DFT results

According to rev-vdW-DF2, adsorbed H2 on Mo(111) (remark: this method missed its lab check on binding energies) has a harmonic free energy of adsorption at 10 Pa (200 °C) of 0.72 eV, a harmonic free energy of adsorption at 10 Pa (300 °C) of 0.91 eV and a harmonic free energy of adsorption at 10 Pa (400 °C) of 1.11 eV.
According to PBE0-D3(BJ)//ωB97X-D3(BJ), the gas-phase reaction MoO2Br2 + Si(OOH)(OSiH3)3 → MoO2(OOSi(OSiH3)3)Br + HBr (second reactant: a molecular model of a hydroperoxide; surface modeled: silica) (remark: not checked against measurements; another of the model's groups binds in the highest saddle, which may lie too low) has an activation enthalpy at 298 K (from separated reactants, singlet path) of 26.3 kJ/mol.
At the ωB97X-D3(BJ) level, gaseous Co(SiCl3)(tmeda)Cl (tmeda: tetramethylethylenediamine) shows a dipole moment of 10 D.
At the RPBE + transition-state theory with r²SCAN vibrations level, paired Pd and Si vacancies in PdSi (palladium monosilicide) in No. 62 (remark: the same calculation in r2SCAN missed its lab check on diffusion in compounds; a lower path may exist) shows a log10 of the defect's own diffusion coefficient in cm²/s at 300 °C (along c) of -9.2.
At the optB88-vdW//rev-vdW-DF2 level, CH3CHCHC(CH3)O adsorbed on Al/Sc-terminated Al3Sc(111) (remark: the same calculation in rev-vdW-DF2 missed its lab check) shows an adsorption energy (negative if bound) of -2.30 eV and a formation energy (against CH4(g), H2O(g) and H2(g)) of 3.01 eV.
At the r²SCAN on r²SCAN+rVV10 geometries level, a C atom (bonded to 3 H and B; one of 3 alike) of gaseous trimethylborane (BMe3) (isolated molecule) shows a Bader charge of C (ground state) of -0.62 e and a Bader charge of C (with the core hole, counting its charge) of -1.35 e.
At the r²SCAN+rVV10 level, a substrate-free Hf0.5Zr0.5O2 film 8 cation layers thick, cut parallel to the (011) plane of the monoclinic P21/c crystal (Hf and Zr alternating plane by plane, 3 surface O swapped one-for-one for NH on each side of a cell of area 38 Å²) (remark: not checked against measurements; sensitive to the arrangement of H) shows a mean cation Bader charge in cation layer 1 (counted from the face with the higher vacuum level) of 2.51 e, a mean cation Bader charge in cation layer 2 (counted from the face with the higher vacuum level) of 2.59 e, a mean cation Bader charge in cation layer 3 (counted from the face with the higher vacuum level) of 2.65 e, a mean cation Bader charge in cation layer 4 (counted from the face with the higher vacuum level) of 2.66 e, a mean cation Bader charge in cation layer 5 (counted from the face with the higher vacuum level) of 2.66 e and a mean cation Bader charge in cation layer 6 (counted from the face with the higher vacuum level) of 2.64 e.
At the DD-RSH-CAM level, Mg_Ge in alpha-quartz germanium dioxide in No. 152 (remark: the host's gap may be too wide) shows a transition level above valence band (-1/-2) of 4.95 eV and a transition level below conduction band (-1/-2) of 3.72 eV.
At the LC-ωPBE-D3(BJ)/SMD//B3LYP-D4 level, the aqueous oxidation of the Ge-Ge bond of GeH2(GeH3)-GeH3 (a cluster model of germanium) by H2O2 with F⁻ (one-step oxidation mechanism, with 3 additional explicit waters, etchant as a preformed complex at 1 M) (remark: this method missed its lab check; the change with temperature is unreliable; ωB97M-V's barriers for Ge and SiGe are far above those from measured etch rates) shows a log10 of the Eyring rate per bond in s⁻¹ (80 °C, 1 mol/L of preassociated etchant) of -18.1.
According to PBE0-D3(BJ)/SMD//B3LYP-D4, aqueous Si–O hydrolysis (cluster: Si(OSiH3)(OH)2-OSiH3, model for: SiO2, reagent: H2O, assisting species: NH3) (plus 3 explicit H2O, etchant conc. 1 M, proceeding associatively) (remark: this method missed its lab check; the change with temperature is unreliable) has a log10 of the Eyring rate per bond in s⁻¹ (80 °C, 1 mol/L of etchant) of 1.4.
According to DFT-LDA, O-deficient orthorhombic Pca2_1 HfO2 with uncompensated vacancies on 1.56% of the O sites (single-domain (001)-oriented film, +2% biaxial strain, Hf32O63 supercell, axis 1 along the long axis, axis 3 along the polarization referenced to fluorite) (remark: not checked against measurements) has an elastic constant C11 of 339 GPa, an elastic constant C22 of 388 GPa, an elastic constant C33 of 347 GPa, an elastic constant C23 of 117 GPa, an elastic constant C13 of 101 GPa and an elastic constant C12 of 117 GPa.
According to rev-vdW-DF2, the reaction CH2CH* → CH2* + CH* on Co/Si-terminated CoSi(100) (remark: not checked against measurements) has a reaction energy (each species adsorbed separately) of 0.70 eV.
At the transition-state theory on optB88-vdW//r²SCAN+rVV10 level, the reaction NH2* + BuNH2 → C4H10N* + NH3 (BuNH2 = butylamine) on non-crystalline Si3N4 with 4.3 surface NH2 and 4.3 surface NH per square nanometer (lateral cell area 1.16 nm², under 10 Pa of gas) (remark: r2SCAN+rVV10 missed its lab check on sticking probabilities; a higher saddle may lie on the way; its edge-sharing tetrahedra may be unusually reactive; one patch of a glass that a learned potential made; the slab has a lower form; with estimated vibrations) shows a log10 of the net rate per site in s⁻¹, ignoring competing reactions (150 °C) of -11.1, a log10 of the net rate per site in s⁻¹, ignoring competing reactions (250 °C) of -9.2, a log10 of the net rate per site in s⁻¹, ignoring competing reactions (350 °C) of -7.9 and a log10 of the net rate per site in s⁻¹, ignoring competing reactions (450 °C) of -6.9.
According to DFT (r2SCAN), an O atom (bonded to 1 In and 2 Ga at 1.84 to 2.12 Å) in indium gallium oxide (amorphous, 1 In per 1 Ga) (undefected host, quenched structure no. 1) (remark: such values missed their lab check; a learned potential made the glass) has a quadrupole coupling C_Q of ¹⁷O of 3.70 MHz and a field-gradient asymmetry η of 0.33.
At the r²SCAN-D4//ωB97X-D3(BJ) level, gaseous NbO2(OH) (name: hydroxodioxoniobium) (remark: not checked against measurements) shows a vertical ionization energy of 10.30 eV, an adiabatic ionization energy of 9.92 eV, a vertical electron affinity of 1.80 eV, an adiabatic electron affinity of 2.00 eV and an anion vertical detachment energy of 2.08 eV.
At the rev-vdW-DF2 level, I in place of one Si atom in the top plane of the Si-terminated Mo3Si(110) surface shows a height of I above the clean surface's top atoms of 0.63 Å, a displacement of I from the lattice site of 0.65 Å, a distance from I to the nearest Mo of 2.91 Å, a Bader charge of I of -0.37 e and a largest displacement of a host atom of 0.10 Å.
At the DFT (r2SCAN) level, a Zn atom (bonded to 4 O; 3.61 Å from the defect) at an O vacancy (charge +2; the missing O was bonded to 3 In and 1 Ga; nearest metals In at 2.4 Å, In at 2.6 Å, Ga at 2.7 Å, In at 3.0 Å and Zn at 3.6 Å) in low-density a-InGaZnO4 model with ρ = 4.75 g·cm⁻³ (remark: such values missed their lab check; a learned potential made the glass; the structure isn't a minimum in HSE06; includes a lasting rearrangement of the glass; the sign means little, as η is near 1) shows a quadrupole coupling C_Q of ⁶⁷Zn of 33.9 MHz and a field-gradient asymmetry η of 0.91.
At the PBEsol at r²SCAN's lattice level, an Al_Zn-N_O pair in B4 zinc oxide (charge 0, Cs symmetry, local vibrational mode: the 3rd highest of 9) (remark: its lab check passed, but had no case like this) shows a harmonic wavenumber of 629 cm-1.
According to RPBE//rev-vdW-DF2, SiCl(CH3)3* → Si(CH3)3* + Cl* on Co(0001) (remark: the reactant is unbound in this method, so this means little) has an activation barrier from the adsorbed reactant of 0.97 eV.
At the ωB97M-V//ωB97X-D3(BJ) level, the gas-phase ion-pair formation e⁻ + Hmmp → CH3OCHC(CH3)2OH⁺ + H⁻ + e⁻ (parent molecule: 1-methoxy-2-methyl-2-propanol) (remark: not checked against measurements) shows a thermochemical threshold energy at 0 K of 9.56 eV.
At the B2GP-PLYP-D3(BJ)//ωB97X-D3(BJ) level, gaseous BMe2(O2CH) (name: (formato)dimethylborane) (remark: not checked against measurements; the ion is at best metastable) shows an adiabatic electron affinity of -0.23 eV and an anion vertical detachment energy of 1.08 eV.
At the CCSD(T)//PBE0-D3(BJ) level, the gas-phase reaction MoO(NMe2)4 → Mo(O)H(NMe2)3 + MeN=CH2 (remark: not checked against measurements) shows an activation enthalpy at 298 K (one step) of 167.8 kJ/mol.
According to DFT (r2SCAN), Ti on Al's site in Al3Zr in I4/mmm (the 4d Al site, D023 structure) (remark: not checked against measurements) has a formation energy relative to that of Ti's most stable site (extreme Al-rich limit, where a native defect costs no energy) of 3.28 eV, a formation energy relative to that of Ti's most stable site (extreme Zr-rich limit, where a native defect costs no energy) of 0.30 eV and a formation energy relative to that of Ti's most stable site (chemical potentials midway between their two extremes) of 1.41 eV.
At the HISS level, an O vacancy near the interface of Al2O3 on 4H-SiC(0001) (5.4 Å into the amorphous Al2O3 from interface 1, the Si face, (0001), of 4H-SiC against Al2O3, at a site bonded to 3 Al, Fermi level at the VBM of 4H-SiC, against O2 molecules) (remark: one site in one model; not checked against measurements) shows a formation energy (charge +1) of 6.94 eV and a formation energy (charge 0) of 7.20 eV.